ordered Cs₀.₅Rb₀.₅CN [Pmm2] by hybrid DFT (HSE06) -> V/N 29.6 Å^3/atom
GaAl₂P₃ [I4̄m2], +1.2% [001] uniaxial strain by DFT (r2SCAN) -> elastic strain energy 0.868 meV per atom, applied uniaxial stress (σ > 0 for tension) 1.184 GPa
Sr₂AlVO₆ [Fm3̄m] by N12 -> lowest Γ-point phonon frequency excluding acoustic modes (imaginary reported as negative) 128.6 cm^-1, linear birefringence (e-ray index minus o-ray index) 0.000
ordered Sr₀.₅Ca₀.₅Ir₂Ge₂ [Cmmm] by PET-OMAD-S (machine-learned potential) -> formation energy per atom -0.67 eV per atom
Lu₂Mn₃NiGe₄ [C222] by DFT (r2SCAN) (remark: doubtful; without LO-TO splitting) -> highest Γ-point phonon frequency 294 cm^-1
RbAlSi [P6̄m2] by GAM (remark: without LO-TO splitting) -> highest Γ-point phonon frequency 436 cm^-1
VSnSSe₃ [Cm], with the lattice vectors of ZrSnSSe₃ by MN15-L -> total magnetic moment per atom 0.17 μB/atom
VRuCoSi₃ [R3m], at 3 GPa by SevenNet-l3i5 (machine-learned potential) (remark: without LO-TO splitting) -> highest Γ-point phonon frequency 343 cm^-1